cubic BAs (F-43m), Bi on B's site, in its lowest form at each charge | HSE06 (remark: not checked against measurements) | diagonal component of the isotropic elastic dipole tensor, P11 = P22 = P33 (charge state +2, EF at VBM, positive for lattice expansion) 25.8 eV
monoclinic ZrO2 (P21/c), nearest-neighbor Nb(Zr)–Cl(O) pair, charge +1, spin 1/2, on the O site with 3 Zr at a mean 2.09 Å, about C1 symmetry, nucleus: O with 1 Nb at 2.12 Å and 3 Zr at 2.18 to 2.43 Å, 2.12 Å from the atom with the most spin | PBEsol on HSE06 geometries | ¹⁷O isotropic hyperfine coupling constant 1.18 MHz | anisotropic ¹⁷O hyperfine coupling constant b (A∥ = a + 2b) -2.71 MHz | CQ(¹⁷O) 1.81 MHz | Voronoi atomic spin population ρ 0.020 electrons
amorphous mixed oxide of indium, gallium and zinc in the atomic proportions 3:1:1, O atom (bonded to 2 In and 1 Ga at 1.86 to 2.19 Å), undefected host, quenched structure no. 6 | r2SCAN with semicore states (remark: such values missed their lab check; a learned potential made the glass) | oxygen-17 quadrupolar coupling C_Q 5.16 MHz
amorphous In-Ga mixed oxide with a molar In-to-Ga ratio of 1:5, O atom (bonded to 1 In and 2 Ga; 2.40 Å from the defect) at an O vacancy holding one H (charge +1; as H on metal; the missing O was bonded to 3 Ga; nearest metals Ga at 1.9 Å, Ga at 2.1 Å, Ga at 2.4 Å, Ga at 3.4 Å and Ga at 3.6 Å) | LAK on r2SCAN geometries (remark: such values missed their lab check; a learned potential made the glass; includes a lasting rearrangement of the glass) | oxygen-17 quadrupolar coupling C_Q 6.69 MHz
rearranged form of amorphous HfO2 with F, then modified (added HF: 0.8 per nm²), recoil ejection of OH from the surface, recoil group: whole OH, direction: outward normal, O-Hf bonds to surface: 2, depth of group's O below highest atom: 2.52 Å, cell: 1.19 nm², temperature: 0 K | PBEsol on r2SCAN geometries (remark: not checked against measurements; a learned potential made the glass) | single-point removal energy of neutral OH with no geometry optimization 6.77 eV
one adsorbed Ag atom on an Re(0001) substrate | r2SCAN+rVV10 (remark: this method missed its lab check on barriers) | Ed (hopping, easiest direction) 0.115 eV
monoclinic InGaZnO4 (P2/m), nearest-neighbor Mg(Zn)–Li(Zn) pair, Ga and Zn ordered in rows, charge 0, spin 1/2, about C1 symmetry, nucleus: O with 1 Ga at 1.91 Å, 1 Li at 2.03 Å and 1 Zn at 2.03 Å, with the most spin | HSE06 | ¹⁷O principal hyperfine coupling constant (smallest in magnitude) 75.5 MHz | principal component of A(¹⁷O) with the second-largest magnitude 77.2 MHz | ¹⁷O principal hyperfine coupling constant (largest in magnitude) -304 MHz | core spin-polarisation contribution to A_iso(¹⁷O) 109 MHz
hydroxylated rutile SnO2(110) (4.7 terminal OH nm⁻², 4.7 bridging OH nm⁻²), reaction O-H* + Sn(hmds)2 → O-Sn(hmds)* + SiMe3(NHSiMe3) (first ligand exchange; hmds = bis(trimethylsilyl)amido), 1.29 nm² simulation cell | r2SCAN+rVV10 (remark: this method missed its lab check on barriers; crowded by its periodic images; other bonds change too; sensitive to the slab's thickness) | Ea (relative to the adsorbed state) 0.36 eV | energy of the transition state above the separated reactants -0.90 eV | reverse activation energy from the adsorbed products 0.83 eV
cyclo[CH(SiCl3)CHCHCHCH]* on Si-terminated Mo5Si3(110) | detailed balance with unit sticking on r2SCAN+rVV10//rev-vdW-DF2 (remark: the same calculation in rev-vdW-DF2 missed its lab check on binding energies) | log10 of the rate constant for desorption in s⁻¹ at 200 °C 0.5 | log10 of the rate constant for desorption in s⁻¹ at 300 °C 3.8 | log10 of the rate constant for desorption in s⁻¹ at 400 °C 6.0
SiH3 on Si-terminated tetragonal WSi2(112) with 14.5 preadsorbed Si atoms/nm², periodic surface cell of 1.24 square nanometres | rev-vdW-DF2 (remark: the surface itself rearranges; the search may have missed a lower arrangement of the layer) | net charge of the adsorbed species by Bader analysis 0.09 e | adsorption-induced work function change 0.00 eV | top harmonic vibrational frequency of the adsorbed species 2160 cm^-1
single oxygen vacancy near the interface between (100)-oriented orthorhombic Hf0.5Zr0.5O2 and the amorphous Al2O3 beneath it, 1.3 Å into the amorphous Al2O3 from interface 1, total charge +1, reaction: H in the O vacancy → the vacancy + H on a nearby anion | HSE06 + transition-state theory with a kT/h prefactor (remark: one path at one site in one model; not checked against measurements) | log10(kf/s⁻¹) with zero-point energy correction at 125 °C -15.4 | log10(kf/s⁻¹) with zero-point energy correction at 400 °C -3.6
a free-standing (001) film of 6 cation layers cut from polar orthorhombic (Pca21) Hf0.5Zr0.5O2, polar axis c, Hf and Zr in alternate planes, 1×2 cell, with 2 × (OH⁻ added on the positive face and H⁺ added on the negative face), doped with 1 Zn for Hf and 1 O vacancy per 53 Å² cell, dopants in the outermost cation layer at the polarization's positive face | r2SCAN+rVV10 (remark: not checked against measurements; the doped film is only metastable; sensitive to the arrangement of H; the k-mesh can miss a band edge) | ionization energy (IE) of the surface toward which the polarization points 6.75 eV | ionization energy (IE) at the face with negative polarization charge 5.74 eV | electron affinity (EA) on the face with positive polarisation charge 2.79 eV | electron affinity E_vac − EC on the side with negative bound polarization charge 1.78 eV | theoretical energy gap (counting any surface states) 3.96 eV
low-density a-SiO2, reaction Si-O + HCl → Si-Cl + H-O of one molecule with one Si-O bond, single typical site, bond length 1.63 Å, target Si coordination: 4 O, leaving O coordination: 2 Si, bond angle at O: 127°, molecule alongside but not yet reacted | r2SCAN+rVV10 (remark: the glass is a bond-switching model) | internuclear distance r between the attacked silicon and the leaving oxygen 1.64 Å | distance from the molecule-derived Cl to the attacked Si site 4.27 Å | internuclear distance r from the transferred H to the Cl of the attacking molecule 1.29 Å | interatomic distance between the departing O and the migrating H 1.89 Å
CoSi2 (Fm-3m), cleavage through a sheet of Cr on Co sites in the (111) plane, fluorite-type structure, 2.05 Cr per nm² or 1 per 4 primitive cells of the plane, neutral cell, cut between atomic planes 1.53 Å apart, with Si outermost on both sides | PBEsol on rescaled r2SCAN geometries (remark: not checked against measurements) | change in unrelaxed cleavage energy per Cr atom with respect to the pristine crystal -0.34 eV | rigid-block cohesive strength estimated at the separation of maximum traction in r2SCAN 28.5 GPa | estimated change in peak cohesive stress (σ_max − σ_max,pure)/σ_max,pure at the r2SCAN peak-traction opening -2.1 %
trigonal Ni2Al3 (P-3m1), suspended 0.85 nm diameter [2-1-10]-oriented nanowire, wire stoichiometry Al10Ni7, 17 atoms in the 1D unit cell, temperature 300 K, axial current flow | PBEsol on rescaled r2SCAN geometries (remark: not checked against measurements) | conductance in the ballistic limit 3.49 G₀ | G_ballistic/A 0.472 ×10¹⁵ S/m² | ballistic conductance per unit area relative to bulk 0.792 | (σ/τ)/(σ/τ)_bulk at equal constant τ 0.297
SiO2 on Si(001) under 1.5% biaxial tensile strain, O atom (bonded to 2 Si at 1.62 to 1.69 Å with an angle of 154°; 2.2 Å from the defect's centre; 1.9 Å into the Si from the interface) at a Si vacancy (charge -1; spin moment 1 μB; 2.1 Å into the Si from the interface) in a stack | HSE06 ΔSCF (remark: atoms' shifts narrowly missed their lab check; one small model of the interface; the mean of any spin-split line; atoms move off their sites) | O 1s chemical shift relative to the same atom in the absence of the defect -1.06 eV